Calculations on the reaction SiH3CH3(g) → SiH2CH3* + H* (dissociative adsorption) at the two atoms of one dimer (bare Si and bare Si) on clean Si(001)-2×1, strained by +1.5% in its plane (2.44 nm² cell) with r²SCAN+rVV10 yield a R(Si-Si) in the transition-state geometry, new bond of 2.84 Å, a d(H–Si) at the TS (bond formed) of 1.60 Å, a TS bond length of the Si–H bond that is cleaved of 1.73 Å and a lower bound on the imaginary vibrational wavenumber of the transition state of 142 cm⁻¹.

With transition-state theory on ωB97M(2)//PBE0-D3(BJ), we obtain for the gas-phase reaction SnMe3(NHMe) → SnHMe3 + HN=CH2 (remark: not checked against measurements) a log10 of the first-order rate coefficient at the high-pressure limit, in s⁻¹, at 200 °C of -16.5, a log10 of the first-order rate coefficient at the high-pressure limit, in s⁻¹, at 300 °C of -11.3 and a log10 of the first-order rate coefficient at the high-pressure limit, in s⁻¹, at 400 °C of -7.7.